Calculated properties

monoclinic ordered Cd0.75Zn0.25Se(010) surface (Cm), 4.2 Å film | PBEsol+D3(BJ) | CBM depth below vacuum 3.3 eV